Computed values

At the r2SCAN level, an O vacancy with 2 N in place of 2 O beside it near the interface of monoclinic HfO2(001) on amorphous SiO2 (0.7 Å into the monoclinic HfO2 from interface 1) (remark: one site in one model; involves a charge at which two N have bonded as N2 or its anion; the defect moves or rebonds away from this site; a nearby site is lower; a lower state of another sort isn't counted; the same calculation in HSE06 missed its lab check) shows a height of the +5/+2 charge-state transition level above the valence band maximum of monoclinic HfO2 of 0.78 eV.